LDA gives the Ruddlesden–Popper (RP) compound Ba2TiO4 ((001) film at 0% biaxial strain, space group I4/mmm, the ideal Ruddlesden-Popper cell's axes a ≤ b) (remark: the same calculation in PBEsol on the r2SCAN+rVV10 structure missed its lab check) an ε∞,aa of 5.37, an ε∞ (E ∥ b) of 5.37 and a high-frequency dielectric constant along c of 5.07.
r²SCAN gives Mo self-diffusion along the coincidence interface of Mo(110) with TiN(001) (matched at 12:10 surface cells, rotated by 26.2°, TiN strained by -1.9% and -4.1%) (remark: this method missed its lab check; an idealized interface) an E_f(V_Mo) of 1.63 eV and a Mo self-interstitial atom formation energy of 1.37 eV.
r²SCAN gives cobalt-doped ZrO2, monoclinic P21/c polymorph, 9.38% cation-site substitution, 4.69% of O sites vacant as compensation (stress-free, one quasi-random Zr29Co3O61 cell) (remark: not checked against measurements) a calculated Eg (counting any defect levels) of 2.03 eV.
r2SCAN+rVV10 predicts that a free-standing (101) film of 6 cation layers cut from tetragonal (P42/nmc) HfO2 (indexed on a 3.6 × 3.6 × 5.2 Å cell, 1×2 cell, bare, doped with 2 Al for Hf and 1 O vacancy per 89 Å² cell, dopants in the second cation layer) (remark: not checked against measurements; the doped film is only metastable) has a solution energy relative to corundum and monoclinic HfO2 of 0.340 eV per Al and an E_vac offset change vs. undoped film (dopant-side face − far face) of -0.80 eV.
HSE06 predicts that Hf on Si's site next to a vacancy of O in alpha-quartz SiO2 [P3221] (net spin 1 μB at charge +1 and 0 μB at charge 0) (remark: one charge is never the lowest (negative U); such barriers missed their lab check, and real ones can be far lower) has a Marcus activation energy for electron capture by the defect in charge state +1 of 2.34 eV, a classical hole-capture energy barrier from the crossing of the configuration-coordinate curves, initial charge 0 of 0.28 eV and a nonradiative hole capture barrier in the Marcus approximation, charge state 0 before capture of 0.17 eV.
B3LYP-D4/C-PCM predicts that the third transition state in the aqueous cleavage of the Si-N bond of Si(NH2)2(OH)-NHSiH3 (a cluster model of silicon nitride) by acid hydrolysis with H3O⁺ (no further explicit waters, etchant at 1 mol/L, associative path; at this point: Si-N breaks) has a d(Si–N) for the bond to the leaving group of 2.944 Å and an abs(ν_imag) of 81 cm-1.
r2SCAN+rVV10 predicts that magnesium-doped Hf0.5Zr0.5O2, monoclinic P21/c polymorph, 3.12% cation-site substitution, 1.56% of O sites vacant as compensation (clamped to the polar phase's (001) plane at -1% biaxial strain, in its own lowest orientation, one quasi-random Zr16Hf15MgO63 cell) has a crystal density of 7.895 g cm⁻³ and an effective polar phonon wavenumber of 358 cm-1.
RPA+rSE@PBEsol//r2SCAN+rVV10 predicts that H2O on bare La2O3(0001) in its hexagonal polymorph (coverage 0.83 per nm², intact) (remark: not checked against measurements) has an E_slab+ads − E_slab − E_ads,free of -0.63 eV.
HSE06 + Boltzmann transport with a constant mean free path gives BaAlGe [P-6m2] (r2SCAN structure) (remark: the same calculation in r2SCAN missed its lab check; the lattice has imaginary phonons at 295 K in one or more functionals; so anisotropic that a polycrystal's value can lie far from the mean) an apparent Hall density at T = 295 K based on the magnitude of the average RH of 8.35 ×10²² cm⁻³ and a Hall mobility per nm of mean free path at 295 K of 0.331 cm²/(V s).
r²SCAN predicts that interstitial C in CuAl2 [I4/mcm] (under 1 bar each of CH4 and H2, if no compound forms) (remark: not checked against measurements) has a base-10 logarithm of the solid solubility of carbon at 100 °C in atoms per matrix atom of -23.1, a base-10 logarithm of the solid solubility of carbon at 400 °C in atoms per matrix atom of -10.7 and a base-10 logarithm of the solid solubility of carbon at 800 °C in atoms per matrix atom of -4.7.
r2SCAN+rVV10 on r2SCAN geometries predicts that an extra Li atom in borosilicate glass with four B to 15 Si (charge +1, Fermi level at mid-gap, mean over cells' lowest sites) (remark: not checked against measurements; the glass is a bond-switching model) has an E_sol vs. bulk Li of -1.75 eV and a formation energy with μ_Li set to the energy of an isolated Li atom of -3.37 eV.
detailed balance with unit sticking on optB88-vdW//rev-vdW-DF2 predicts that chd adsorbed on Si-terminated hexagonal MoSi2(10-11) (chd: 1,3-cyclohexadiene) (remark: the same calculation in rev-vdW-DF2 missed its lab check on binding energies) has a log10 k_des(200 °C) in s⁻¹ of 3.0, a log10 k_des(300 °C) in s⁻¹ of 5.6 and a log10 k_des(400 °C) in s⁻¹ of 7.3.
scalar-relativistic MP2 predicts that the Cs + Hg system (two neutral atoms in free space) (lowest electronic state found, relative to the separate atoms) (remark: not checked against measurements) has an interatomic potential energy U(r) at r = 2.8 Å of 0.975 eV, an interatomic potential energy U(r) at r = 3 Å of 0.510 eV, an interatomic potential energy U(r) at r = 3.25 Å of 0.196 eV, an interatomic potential energy U(r) at r = 3.5 Å of 0.046 eV and an interatomic potential energy U(r) at r = 3.75 Å of -0.020 eV.
RPBE on r2SCAN geometries gives the recoil ejection of Cl from the surface of initially bare Si(100), with buckled dimers (p(2×2)), then modified (added Cl: 5.1 per nm²) (kick along the outward normal to the Cl atom, which has 1 Cl-Si bond to the surface and is outermost, 1.18 nm² cell at 0 K) (remark: the same calculation in r2SCAN missed its lab check on differences between elements' cohesive energies) an unrelaxed removal energy of neutral Cl (all atoms fixed) of 3.80 eV.
r2SCAN+rVV10 predicts that SiH4 adsorbed on GaN(0001), with three F for every four top Ga atoms (coverage 0.95 per nm², reacted: split into SiH3 (on F) and H (on Ga), 1 Si-H bond opened) (remark: not checked against measurements; the slab has an unscreened polarization field; other products may be lower) has an energy change on reactive adsorption of the gas-phase molecule (negative if exothermic) of -1.35 eV.
r2SCAN ΔSCF predicts that the O atom (of those within 4 Å) whose 1s level changes most at an O vacancy holding two H (charge 0) in amorphous In-Ga-Zn oxide (In:Ga:Zn = 1:3:6) (remark: not checked against measurements; a learned potential made the glass; some sites include a lasting rearrangement of the glass) has an average O 1s chemical shift from the mean oxygen binding energy in the defect-free film (4 sites) of 0.07 eV, a minimum ΔEB(O 1s) over 4 sites, referenced to the mean for O in the defect-free film of -0.58 eV, a highest of 4 site-resolved oxygen 1s binding-energy shifts, with the oxygen mean in the defect-free film taken as zero of 0.64 eV and an O 1s ΔBE spread (1σ over 4 sites) of 0.51 eV.
r²SCAN predicts that an O atom (bonded to 2 Ga and 1 Zn; 3.12 Å from the defect) (the higher in shift of 2 such) at an O vacancy (charge +2; the missing O was bonded to 1 In and 2 Ga; nearest metals In at 2.2 Å, Ga at 3.0 Å, Ga at 3.0 Å, Zn at 3.1 Å and Ga at 3.4 Å) in non-crystalline In–Ga–Zn oxide with [In]:[Ga]:[Zn] = 1:1:2 (remark: not checked against measurements; a learned potential made the glass; without the cell's charged background, about 0.2 eV higher per unit of positive charge; with the core hole its sign may differ) has an O 1s XPS binding energy shift (initial-state approximation) referenced to the mean of all O sites in the defect-free film of 0.41 eV and a defect-induced initial-state shift in the O 1s binding energy of the same atom of 0.34 eV.
RPBE//rev-vdW-DF2 gives the reaction CH3CH2CH2CH3* → CH3CH2CH2CH2* + H* on Mo(110) (remark: the reactant is unbound in this method, so this means little) a forward activation barrier from the adsorbed reactant of 0.89 eV.
LDA gives a bilayer of α-In2Se3 (fourfold side down) on α-In2Se3 (fourfold side up) midway between AcBbA BcCaB and AcBbA CaAbC stacking (at +1% biaxial strain, sites lettered from the bottom, anions in capitals) (remark: not checked against measurements; a layer's own planes slip at some shifts, so it may keep its form only by symmetry) a stacking energy relative to AcBbA BcCaB of 23.43 meV per unit cell and an interlayer distance between facing atomic planes of 3.027 Å.
scalar-relativistic r2SCAN gives an isolated pair of neutral Mg and Xe atoms (lowest electronic state found, the interaction energy over the bare nuclei's repulsion) (remark: not checked against measurements) a ratio of the interatomic potential to the unscreened nuclear Coulomb repulsion at 3 Å of 0.000138, a ratio of the interatomic potential to the unscreened nuclear Coulomb repulsion at 3.25 Å of 8.23e-05, a ratio of the interatomic potential to the unscreened nuclear Coulomb repulsion at 3.5 Å of 4.68e-05, a ratio of the interatomic potential to the unscreened nuclear Coulomb repulsion at 3.75 Å of 2.43e-05 and a ratio of the interatomic potential to the unscreened nuclear Coulomb repulsion at 4 Å of 1.1e-05.
rev-vdW-DF2 predicts that the reaction CCHCH2CC* → CCH2CHC* + C* on Ir(111) has a dTS(C–C) of the breaking bond of 1.97 Å, a modulus of the imaginary harmonic frequency of the transition structure on a rigid slab of 509 cm-1, a net Bader charge of the adsorbate at the transition state of -0.87 e and a ZPE(TS) − ZPE(reactant state) of -0.06 eV.
B3LYP-D4/C-PCM gives the second transition state in the aqueous cleavage of the Si-Si bond of SiH(SiH3)2-SiH3 (a cluster model of silicon) by two HF (3 further explicit waters, etchant at 1 mol/L, its parts already together, associative path; at this point: Si-Si breaks and H transfer) a Si–Si_LG distance (LG: leaving group) of 3.294 Å and an abs(ν_imag) of 331 cm-1.
ωB97M-V//ωB97X-D3(BJ) gives the gas-phase dissociation ZnH(OSiMe3)⁻ → Zn(OSiMe3)⁻ + H (remark: not checked against measurements) a ΔE_diss(0 K) of 1.58 eV.
r2SCAN + T-matrix and Boltzmann transport predicts that B_{O} in MgO (charge +3, B relaxed off the site, like an interstitial beside a vacancy, no free-carrier scattering, 1e20 defects/cm³) (remark: this method missed its lab check on dopants that give free carriers; the defect's scattering is probably a little low) has a defect contribution to the mean phonon scattering rate at 2 THz of 8.8 ns⁻¹, a defect contribution to the mean phonon scattering rate at 3 THz of 44 ns⁻¹, a defect contribution to the mean phonon scattering rate at 4 THz of 130 ns⁻¹, a defect contribution to the mean phonon scattering rate at 6 THz of 250 ns⁻¹, a defect contribution to the mean phonon scattering rate at 8 THz of 230 ns⁻¹ and a defect contribution to the mean phonon scattering rate at 12 THz of 270 ns⁻¹.